MgZnS2 (Pmc21) was studied in DFT-PBEsol (remark: without LO-TO splitting), where its top zone-centre optical mode equals 351 1/cm.
Cs3RbSe2 (P-4m2) was studied in PET-MAD-S 1.6 (machine-learned potential) (remark: without LO-TO splitting), where its top zone-centre optical mode equals 103 1/cm.